Q: What does r2SCAN+rVV10 give for the reaction Mo(cht)(CO)3 → C10H7MoO3* + H* (by C-H scission; Mo(cht)(CO)3 = tricarbonyl(cycloheptatriene)molybdenum) at a full inhibitor layer of acetic acid (bound by AcOH → C2H3O2* + ½ H2; 7.4 per nm²), less one molecule per cell, on bare W(110) (1.48 nm² cell)?
A: The transition-state C–H distance (reacting atoms) is 1.72 Å, the transition-state H–W distance (reacting atoms) is 3.38 Å and the transition-state C–W distance (reacting atoms) is 3.76 Å.

Task: estimate the r2SCAN+rVV10 result for the reaction Hf(OtBu)4 → C16H35HfO4* + H* (by C-H scission; Hf(OtBu)4 = tetrakis(tert-butoxo)hafnium) at a full inhibitor layer of butanethiol (bound by BuSH → C4H9S* + ½ H2; 5.7 per nm²), less one molecule per cell, on clean Ru(0001) surface (1.57 nm² cell).
Answer: transition-state C–H distance (reacting atoms) 1.75 Å, transition-state H–Ru distance (reacting atoms) 1.65 Å and transition-state C–Ru distance (reacting atoms) 2.40 Å

Q: What does r2SCAN+rVV10 give for the reaction Ru(EtCp)2 → C14H17Ru* + H* (by C-H scission; Ru(EtCp)2 = bis(ethylcyclopentadienyl)ruthenium) at a full inhibitor layer of acetic acid (bound by AcOH → C2H3O* + O* + ½ H2; 3.9 per nm²) on clean Mo(110) surface (1.54 nm² cell)?
A: The transition-state C–H distance (reacting atoms) is 1.60 Å, the transition-state H–Mo distance (reacting atoms) is 1.79 Å and the transition-state C–Mo distance (reacting atoms) is 2.32 Å.

Q: What does r2SCAN+rVV10 give for the reaction Hf(NMe2)4 → C8H23HfN4* + H* (by C-H scission; Hf(NMe2)4 = tetrakis(dimethylamido)hafnium) at a full inhibitor layer of hexafluoroacetylacetone (enol) (bound by Hhfac → C5HO2F6* + ½ H2; 2.7 per nm²) on clean Cu(111) surface (1.48 nm² cell) (remark: the inhibitors move aside, over an unknown barrier)?
A: The transition-state C–H distance (reacting atoms) is 1.69 Å, the transition-state H–Cu distance (reacting atoms) is 1.76 Å and the transition-state C–Cu distance (reacting atoms) is 2.94 Å.

Task: estimate the r2SCAN+rVV10 result for the reaction Hf(NMe2)4 → C8H23HfN4* + H* (by C-H scission; Hf(NMe2)4 = tetrakis(dimethylamido)hafnium) at a full inhibitor layer of aniline (bound by aniline → C6H6N* + ½ H2; 2.0 per nm²) on clean Co(0001) surface (1.47 nm² cell) (remark: an unconfirmed saddle; the inhibitors move aside, over an unknown barrier).
Answer: transition-state C–H distance (reacting atoms) 1.52 Å, transition-state H–Co distance (reacting atoms) 1.89 Å and transition-state C–Co distance (reacting atoms) 3.23 Å

Q: What does r2SCAN+rVV10 give for the reaction Ru(EtCp)2 → C14H17Ru* + H* (by C-H scission, on the surface's metal atoms; Ru(EtCp)2 = bis(ethylcyclopentadienyl)ruthenium) at a full inhibitor layer of butanal (bound by butanal → C4H7O* + ½ H2; 5.6 per nm²), less one molecule per cell, on pristine (100) surface of TiN (1.78 nm² cell) (remark: an unconfirmed saddle)?
A: The transition-state C–H distance (reacting atoms) is 1.81 Å, the transition-state H–Ti distance (reacting atoms) is 2.06 Å and the transition-state C–Ti distance (reacting atoms) is 2.26 Å.

Q: What does r2SCAN+rVV10 give for the reaction Hf(NMe2)4 → C8H23HfN4* + H* (by C-H scission; Hf(NMe2)4 = tetrakis(dimethylamido)hafnium) at a full inhibitor layer of bis(dimethylamino)dimethylsilane (bound by SiMe2(NMe2)2 → SiC6H17N2* + ½ H2; 1.2 per nm²), less one molecule per cell, on clean Pt(111) surface (1.67 nm² cell)?
A: The transition-state C–H distance (reacting atoms) is 1.42 Å, the transition-state H–Pt distance (reacting atoms) is 1.72 Å and the transition-state C–Pt distance (reacting atoms) is 2.89 Å.